DFT results

r2SCAN + dilute-defect thermodynamics with r2SCAN vibrations run on orthorhombic LuSi in No. 63, antisite Lu on the Si sublattice (remark: not checked against measurements) finished: log10 of the equilibrium concentration per lattice site at 400 °C (stoichiometric crystal) = -32.4, log10 of the equilibrium concentration per lattice site at 400 °C (0.2 at.% excess Lu) = -7.0, log10 of the equilibrium concentration per lattice site at 400 °C (0.2 at.% excess Si) = -49.5
DLPNO-CCSD(T)/CBS//B3LYP-D4 plus ωB97M-V/SMD solvation with no outer waters and a literature proton hydration energy run on ionization of [Ir(OH)3(H2O)3] in water to its conjugate base [Ir(OH)4(H2O)2]⁻ and H⁺ (remark: the same calculation in ωB97M-V/SMD missed its lab check; the method's mean absolute error on like measurements is 4.4 log units) finished: pKa at 25 °C = 12.4
LC-ωPBE-D3(BJ)/SMD//B3LYP-D4 run on H2PO4⁻-assisted hydrolysis of the Si–O bond in SiF3-OSi(OH)3 (SiO2 cluster model) in aqueous solution, 3 further explicit waters, etchant at 1 mol/L, associative path (remark: this method missed its lab check; a lower path may exist) finished: Gibbs energy barrier at 25 °C (largest rise from the reactants or any minimum reached first) = 48.7 kJ/mol, log10 of the Eyring rate per bond in s⁻¹ (25 °C, 1 mol/L of etchant) = 4.3
r2SCAN on r2SCAN+rVV10 geometries run on NH2- and NH-covered beta-phase Si3N4(0001) (6.0 and 6.0 per nm², respectively), C atom (in C3H9AlNO; bonded to H, O and 2 C) of the adsorbed product of the step N-AlMe(OiPr)* + NH3 → N-Al(NH2)(OiPr)* + CH4 (earlier: AlMe2(OiPr) monomer binds at N-H and loses Me as CH4), coverage 0.67 per nm² (remark: the product may have lower forms) finished: Bader charge of C (ground state) = 0.55 e, Bader charge of C (with the core hole, counting its charge) = -0.54 e, adsorbate's gain of Bader electrons with the core hole (which overstates the charge transfer) = 0.12
DFT-r2SCAN run on Cu in Fm-3m, free-standing 0.72 nm thick (100) film, 4 atomic layers, with 7.8 F atoms/nm² adsorbed in an ordered layer on the top face, 300 K, current along [011], by projection on atomic spheres finished: share of the ballistic conductance (on the adsorbed F) = 2.8 %, share of the ballistic conductance (layer 1 from the top) = 25.1 %, share of the ballistic conductance (layer 2 from the top) = 22.5 %, share of the ballistic conductance (layer 3 from the top) = 25.3 %, share of the ballistic conductance (layer 4 from the top) = 24.3 %
LAK on r2SCAN geometries run on amorphous indium gallium zinc oxide with an atomic ratio of In:Ga:Zn = 2:2:1, O atom (bonded to 3 In and 1 Ga; 3.86 Å from the defect) at interstitial H (charge -1; as a hydroxyl; nearest metals Ga at 2.4 Å, In at 2.6 Å, In at 2.7 Å, In at 3.2 Å and In at 3.2 Å) (remark: such values missed their lab check; a learned potential made the glass; metals trap two of the electrons, and in HSE06 such forms are almost never as stable as charge +1; includes a lasting rearrangement of the glass) finished: quadrupole coupling C_Q of ¹⁷O = 2.60 MHz
transition-state theory on rev-vdW-DF2//r2SCAN+rVV10 run on amorphous TiO2 with 4.1 OH/nm², reaction Ru(chd)(CO)3 → Ru(chd)(CO)2* + CO (Ru(chd)(CO)3 = tricarbonyl(1,3-cyclohexadiene)ruthenium), 1.46 nm² cell, gas at 10 Pa (remark: this method missed its lab check on sticking probabilities; a lower path may exist; one patch of a glass that a learned potential made) finished: Arrhenius activation energy of the reaction from the adsorbed state (250 °C) = 1.71 eV, log10 of the rate constant of the reaction from the adsorbed state in s⁻¹ (250 °C) = -3.3, log10 of the reverse rate constant in s⁻¹ (250 °C) = 8.6, log10 of the reaction probability per collision (250 °C) = -14.6
HSE06 on r2SCAN geometries run on amorphous indium gallium zinc oxide with an atomic ratio of In:Ga:Zn = 4:1:1, O atom (bonded to 2 In, 1 Ga and 1 Zn; 3.56 Å from the defect) at interstitial H (charge +1; as a hydroxyl; nearest metals Zn at 2.3 Å, In at 2.6 Å, Ga at 2.7 Å, In at 2.7 Å and In at 2.9 Å) (remark: such values missed their lab check; a learned potential made the glass; includes a lasting rearrangement of the glass) finished: quadrupole coupling C_Q of ¹⁷O = 3.50 MHz